crystal  space group  case  functional  remark  result
gas-phase reaction HfCl4 + C6H5OH → Hf(OC6H5)Cl3 + HCl  -  second reactant: a molecular model of a phenolic hydroxyl; surface modeled: an oxidised carbon mask, or a resist  transition-state theory with Eckart tunneling on PBE0-D3(BJ)//ωB97X-D3(BJ)  not checked against measurements  log10 k at 100 °C (high-pressure limit, k in cm³ molecule⁻¹ s⁻¹) -15.3; log10 k at 200 °C (high-pressure limit, k in cm³ molecule⁻¹ s⁻¹) -15.1; log10 k at 300 °C (high-pressure limit, k in cm³ molecule⁻¹ s⁻¹) -15.0; log10 k at 400 °C (high-pressure limit, k in cm³ molecule⁻¹ s⁻¹) -14.9
bare TiN(100) versus amorphous SiO2 with 4.1 OH per nm²  -  initial uptake of RuO4 after the inhibitor trimethoxy(phenyl)silane (100 Pa; a full layer wherever it stays), precursor at 10 Pa  transition-state theory on rev-vdW-DF2//r2SCAN+rVV10 (no better than guessing on published processes)  this method missed its lab check on sticking probabilities; first steps on ideal surfaces, not a film's selectivity; one patch of a glass that a learned potential made; the limits are for a further step that takes 1 s or no time; the slab has a lower form; this approach missed its lab check on selectivity; uptake on TiN(100) may be too high  lower end of the estimated range of log10 of the TiN(100) versus SiO2 uptake-rate ratio at 150 °C 12.2; lower end of the estimated range of log10 of the TiN(100) versus SiO2 uptake-rate ratio at 250 °C 10.7; lower end of the estimated range of log10 of the TiN(100) versus SiO2 uptake-rate ratio at 350 °C 9.6; upper limit of log10 of the uptake rate on TiN(100) over that on SiO2 at 150 °C 24.7; upper limit of log10 of the uptake rate on TiN(100) over that on SiO2 at 250 °C 23.1; upper limit of log10 of the uptake rate on TiN(100) over that on SiO2 at 350 °C 21.9
monoclinic HfO2(010) sandwiched between TiN(001) electrodes with an excess of 3.7 O atoms/nm²  -  Mg on Hf's site (3.2 Å into the monoclinic HfO2(010) from the electrode's outer plane; nearest its centre are Mg at 0.0 Å, O at 2.0 Å and O at 2.0 Å) in a stack  PBEsol on r2SCAN geometries  atoms' shifts narrowly missed their lab check; one small model of the interface  defect-induced initial-state Hf 4f core-level shift for one atom 3.2 Å from the defect center -0.08 eV; defect-induced initial-state O 1s core-level shift for one atom 3.3 Å from the defect center -0.08 eV; defect-induced initial-state Ti 2p core-level shift for one atom 3.3 Å from the defect center -0.47 eV; defect-induced Hf 4f BE shift without final-state effects (one atom 3.4 Å from the defect center, lower signed value of the 2 site types there) -0.32 eV; defect-induced ΔEB(Hf 4f) (initial state, one atom 3.4 Å from the defect center, higher of 2 distinct values there) 0.01 eV; defect-induced initial-state N 1s core-level shift for one atom 3.5 Å from the defect center -0.15 eV
free-standing h-BN monolayer with an Bi adatom  -  -  r2SCAN+rVV10  not checked against measurements  binding energy of the free neutral atom to the sheet (positive if bound) 0.18 eV
InGaZnO4 (amorphous, quench rate = 270 K/ps)  -  Ga atom (with a share of the trapped electrons; neighbours O at 1.89, 1.90, 1.95 and 2.19 Å; nearest metal Zn at 2.60 Å; 3.64 Å from the defect) at an O vacancy holding one H (charge -1; as H on metal; the missing O was bonded to 2 In and 2 Zn; nearest metals Zn at 1.8 Å, In at 2.1 Å, Zn at 2.1 Å, In at 2.4 Å and Ga at 3.3 Å)  HSE06 on r2SCAN geometries  such values missed their lab check; a learned potential made the glass; it may ionize in a larger cell; metals trap two of the electrons, and in HSE06 such forms are almost never as stable as charge +1  ⁷¹Ga quadrupolar coupling constant C_Q 18.5 MHz; EFG tensor asymmetry 0.58
CaPtSn  Pnma  r2SCAN structure, axes b < a < c  LAK + Boltzmann transport with a constant mean free path  not checked against measurements  orbital MR (B ⊥ I, Bλ = 100 T nm, three-axis average) 1.9 %; orbital MR (B ⊥ I, Bλ = 1000 T nm, three-axis average) 37 %; longitudinal Lorentz-force magnetoresistance Δρ/ρ0 (three-axis mean, B × mean free path = 100 T nm) 0.94 %; longitudinal Lorentz-force magnetoresistance Δρ/ρ0 (three-axis mean, B × mean free path = 1000 T nm) 16 %
OH-terminated amorphous SiO2 (4.1 OH nm⁻²)  -  reaction O-H* + MoCl5 → O-MoCl4* + HCl at a full inhibitor layer of trimethoxy(phenyl)silane (bound by SiPh(OMe)3 + H* → SiC8H11O2* + CH4O; 2.1 per nm²), 1.45 nm² of surface per supercell  optB88-vdW//r2SCAN+rVV10  not checked against measurements; an unconfirmed saddle; one patch of a glass that a learned potential made; the slab has a lower form  ETS relative to the separated reactants 0.03 eV; ETS − EIS, with the adsorbed state as initial state (IS) 0.89 eV; change in transition-state energy due to the inhibitor (inhibited − uninhibited, most favorable site on each) 0.65 eV
LiNbO3  R3c  LiNbO3-type structure, in uniaxial strain normal to (0001), lateral lattice held  r2SCAN  -  E_strain at tensile strain ε = 1.2% 1.0 meV atom⁻¹; E_strain at tensile strain ε = 3% 6.6 meV atom⁻¹; E_strain at tensile strain ε = 6% 25.6 meV atom⁻¹; E_strain at tensile strain ε = 9% 55.2 meV atom⁻¹
first intermediate in the aqueous cleavage of the Si-C bond of SiF3-CH3 (a cluster model of a low-k organosilicate) by water  -  2 further explicit waters, in pure water, associative path; at this point: adduct  ωB97M-V/SMD//B3LYP-D4  -  Wiberg bond order (WBO) of the silicon–carbon bond to the leaving group 0.80; intrinsic atomic orbital partial charge on the central silicon atom 1.95 e; IAO-derived partial atomic charge on the C being displaced -0.94 e; WBI(Si–O, new bond) 0.38
Co  P63/mmc, no. 194  (0001) cleavage with V replacing Co atoms at the fracture plane, Γ_V = 4.78 nm⁻² (1 per 4 primitive 2D cells), cell charge q = 0, cleaved between atomic planes spaced by 1.98 Å  r2SCAN on rescaled PBEsol geometries  the same calculation in PBEsol missed its lab check  change in relaxed work of separation per V atom (bulk-to-surface segregation energy, negative if embrittling) 0.03 eV; relative shift of the relaxed separation work from the pure-crystal value 0.5 %
clean Si(001)-2×1  -  reaction GeH3CH3(g) → GeH2CH3* + H* (dissociative adsorption) at the two atoms of one dimer (bare Si and bare Si), 2.36 nm² cell  r2SCAN+rVV10  this method missed its lab check on barriers  surface reaction barrier from the adsorbed reactant, E_act 0.31 eV; ETS relative to separated reactants -0.32 eV; Ea,rev 2.17 eV
dissociative electron attachment to gas-phase AlF(NH2)2 yielding Al(NH2)2⁻ + F  -  -  PBE0-D3(BJ)//ωB97X-D3(BJ)  not checked against measurements  thermochemical threshold at 0 K 5.67 eV
unfunctionalized Cu2O(111)  -  ordered monolayer of the thiol C11H25NS (R-SH → RS* + H*, R = 11-aminoundecyl, H* on a surface anion)  BEEF-vdW on rev-vdW-DF2 geometries  this kind of calculation missed its lab check; a non-stoichiometric surface may be more stable; at one density or more, the molecules pull a cation off the surface, and may etch it; at one density or more, includes a rearrangement of the surface  surface coverage giving the lowest energy per molecule, out of 3.23 and 4.84 3.23 molecules/nm²
clean (0001) facet of Ru  -  reaction [C5H14NSi]* + Hf(OtBu)4 → OtBu* + [C5H14NSi]Hf(OtBu)3* (Hf(OtBu)4 = tetrakis(tert-butoxo)hafnium) at a full inhibitor layer of (dimethylamino)trimethylsilane (bound by SiMe3(NMe2) → SiC5H14N* + ½ H2; 1.9 per nm²), 1.57 nm² of surface per supercell  rev-vdW-DF2//r2SCAN+rVV10  not checked against measurements; a structure isn't fully relaxed; from a constrained structure, not a true saddle  ETS relative to the separated reactants 2.36 eV; ETS − EIS, with the adsorbed state as initial state (IS) 2.48 eV
formation of N(CH3)2* and SiCl3* from SiCl3N(CH3)2* on (021)-oriented C49-TiSi2 with silicon termination (axis convention a < c < b)  -  -  RPBE//rev-vdW-DF2  only an estimate, as no saddle converged; the reactant is unbound in this method, so this means little  activation barrier relative to the adsorbed reactant 1.86 eV
polar orthorhombic HfO2 (space group 29) with cation-site Y at 6.25% and compensating O vacancies on 1.56% of the O sublattice  -  (001)-oriented film at -3% biaxial strain, single Hf30Y2O63 special quasirandom structure  LDA  not checked against measurements  unit-cell parameter a 5.038 Å; b-axis lattice constant 4.843 Å; c lattice parameter 5.139 Å
gas-phase electron–AsF2 collision process yielding the AsF⁺ fragment ion, a neutral F atom and 2 free electrons  -  -  ωB97M-V//ωB97X-D3(BJ)  not checked against measurements  thermochemical threshold at 0 K 13.81 eV
(3 NH2 + 1 NH3) per 4 top Al atoms on AlN(0001)  -  reaction N-H* + RuCp2 → N-Ru(C5H5)* + CpH (RuCp2 = bis(cyclopentadienyl)ruthenium), 1.00 nm² of surface per supercell  rev-vdW-DF2//r2SCAN+rVV10  not checked against measurements; the polar slab has an unscreened field  reaction energy from the separated reactants to the separated products 1.21 eV
gaseous Zr(allyl)Cl3⁺  -  doublet, cation of: (allyl)trichlorozirconium  ωB97X-D3(BJ)  -  E_ZPE 1.986 eV
clean (111) facet of Cu  -  reaction [C4H4N]* + Hf(NMe2)4 → NMe2* + [C4H4N]Hf(NMe2)3* (Hf(NMe2)4 = tetrakis(dimethylamido)hafnium) at a full inhibitor layer of pyrrole (bound by pyrrole → C4H4N* + ½ H2; 4.0 per nm²), less one molecule per cell,, 1.48 nm² of surface per supercell  r2SCAN+rVV10  -  Bader net atomic charge of the reacting Cu at the saddle point 0.21 e; Bader net atomic charge of the reacting Hf at the saddle point 2.46 e
zinc-blende GaSb  -  O(i) diffusion, path: the lowest for long-range travel, charge 0  HSE06  not checked against measurements  migration barrier Em 1.42 eV; ΔVm (> 0 if the migration barrier rises under compression) -0.2 Å³; dE_m/dε for in-plane biaxial strain, (001) plane (ε > 0 in tension, min. over orientations) -15 meV/%; strain derivative of the migration barrier for biaxial strain in the (001) plane (tensile positive), maximum over orientations 33 meV/%; min. dE_m/dε over orientations (uniaxial stress ∥ [110], tensile ε > 0) -7 meV/%; highest change in migration barrier per unit tensile strain over all orientations, uniaxial stress along [110] 29 meV/%
Hf(NH3)Cl4 on the mixed hafnium/nitrogen-terminated HfN (100) surface  -  -  RPBE//rev-vdW-DF2  the same calculation in rev-vdW-DF2 missed its lab check; the program warned about an electronic state  formation energy relative to Hf(s), HCl(g), NH3(g) and H2(g) -8.90 eV
zinc-blende InP  F-43m, no. 216  carbon–sulfur defect pair (C(P)–S(P)), charge 0, Cs symmetry, local vibrational mode: the 3rd highest of 3, mainly a stretch of In-C  r2SCAN  -  vibrational frequency in the harmonic approximation 508 cm⁻¹; ω_harm (64-site cell, 1 k-point) 516 cm⁻¹; harmonic frequency with ¹³C substituted for ¹²C at the defect C atom 489 cm⁻¹
OH-terminated amorphous HfO2 (6.7 OH nm⁻²)  -  reaction O-H* + MoO2Br2 → O-MoO2Br* + HBr, 1.19 nm² of surface per supercell  r2SCAN+rVV10  one patch of a glass that a learned potential made  bond distance of the new Mo-O bond in the final state 1.79 Å